formula	system	method	remark	isotropic ¹¹⁹Sn hyperfine coupling constant A_iso [MHz]	anisotropic part (A∥ − a)/2 of the ¹¹⁹Sn hyperfine interaction [MHz]
rutile tin dioxide	substitutional Zn on the Sn site complexed with substitutional Nb on the Sn site (ZnSn–NbSn), charge 0, spin 1/2, about Cs symmetry, nucleus: Sn with 6 O at 2.04 to 2.09 Å, 4.82 Å from the atom with the most spin, mean of 2 alike	PBEsol on HSE06 geometries	the isotropic part lacks core polarization	31.9	-0.36